DFT results

formula, case, theory, remark, result
adsorbate-free Al(111) surface, "ordered monolayer of the phosphonic acid C11H25O4P (R-PO(OH)2 → RPO3H* + ½ H2, R = 11-hydroxyundecyl), coverage 4.84 molecules nm⁻², 1 per surface cell", optB88-vdW on rev-vdW-DF2 geometries, not checked against measurements; a thicker slab binds a little more weakly, "reaction energy per molecule (from the uncoated surface and the gas, negative if favourable) -3.91 eV"
WS2, "recoil event initiated on the sulfur sublattice, 2H, PKA with 3 W neighbours, 150 atoms, T = 0 K, r2SCAN+rVV10 lattice, direction [-1 0.04 0.96 0.42], 4° from the closest bond vector, passing 0.2 Å from the W atom 2.4 Å ahead, one run with E_PKA = 17.2 eV", r2SCAN molecular dynamics, -, distance of the struck atom from its site (at 4.48 fs) 0.45 Å; distance of the struck atom from its site (at 5.68 fs) 0.56 Å; distance of the struck atom from its site (at 8.42 fs) 0.77 Å; distance of the struck atom from its site (at 11.9 fs) 0.88 Å; distance of the struck atom from its site (at 17.39 fs) 0.68 Å; distance of the struck atom from its site (at 26.66 fs) 0.14 Å
antipolar orthorhombic (Pbca) ZrO2 with La on 6.25% of the cation sites and compensating vacancies on 1.56% of the O sites, "clamped to the polar phase's (001) plane at +2% biaxial strain, in its own lowest orientation, one quasi-random Zr30La2O63 cell", r2SCAN+rVV10, -, effective coordination number of La 6.5; mean bond length of La 2.404 Å; effective coordination number of Zr 6.7; mean bond length of Zr 2.160 Å; effective coordination number of O 3.3; mean bond length of O 2.164 Å
"silanol-terminated alpha-quartz SiO2(0001) (9.7 OH nm⁻², all geminal)", "ordered monolayer of the aminosilane C15H36N2Si (O-H* + R-SiMe2(NMe2) → O-SiMe2R* + HNMe2, R = 11-aminoundecyl), coverage 1.95 molecules nm⁻², 2 per surface cell", r2SCAN+rVV10 on rev-vdW-DF2 geometries, this kind of calculation missed its lab check; such changes were mostly too negative, "change in work function on coating (the step in the vacuum level, with no band bending) -0.86 eV"